Mo4CoGaSe8 in F-43m | PBEsol | atomic volume 19.7 Å³/atom
HfSn4S9Se in Cm | r²SCAN+D3(BJ)-ATM | atomic volume 23.5 Å³/atom
α-CsReO4 in I41/amd | PET-OMat-S (machine-learned potential) | atomic volume 23.2 Å³/atom
BaAs3 in C2/m | PBEsol | atomic volume 26.6 Å³/atom
La8Ir3 in R-3 | PBEsol | atomic volume 31.2 Å³/atom
Ga2TeSe4 in I4/m | r2SCAN | atomic volume 26.8 Å³/atom
CaCuBi in F-43m | PET-MAD-S 1.6 (machine-learned potential) | atomic volume 24.6 Å³/atom
PbGeI4 in C2/m | rVV10 | atomic volume 39.8 Å³/atom
Sb7PS12 in Pm | rev-vdW-DF2 | atomic volume 23.8 Å³/atom
Sc4FeRh3 in I4/mmm | PBEsol | atomic volume 15.7 Å³/atom
Ta5WAs6 in Amm2 | r2SCAN | atomic volume 16.8 Å³/atom
Zr2TiIr2In3 in Amm2 | PBEsol | atomic volume 18.9 Å³/atom